Calculated properties

reaction CH3CH2CH2CH* → CH3CH2CH2C* + H* on Si-terminated ZrSi2(021) (axes c < a < b) / harmonic transition-state theory on rev-vdW-DF2 (remark: this method missed its lab check on barriers) / decadic logarithm of the forward rate coefficient in s⁻¹ at 200 °C: 6.2 / decadic logarithm of the forward rate coefficient in s⁻¹ at 300 °C: 7.4 / decadic logarithm of the forward rate coefficient in s⁻¹ at 400 °C: 8.2 / common logarithm of the rate constant of the back reaction in s⁻¹ per site, at 300 °C and unit coverages: 3.9
cleavage of SiICH2CHCH2* into CH2CHCH2* and SiI* on MnP-type RhSi(011) terminated by Si (axis convention b < a < c) / harmonic transition-state theory on r2SCAN+rVV10//rev-vdW-DF2 (remark: the same calculation in rev-vdW-DF2 missed its lab check on barriers) / decadic logarithm of the forward rate coefficient in s⁻¹ at 200 °C: 3.6 / decadic logarithm of the forward rate coefficient in s⁻¹ at 300 °C: 5.5 / decadic logarithm of the forward rate coefficient in s⁻¹ at 400 °C: 6.9 / common logarithm of the rate constant of the back reaction in s⁻¹ per site, at 300 °C and unit coverages: 7.1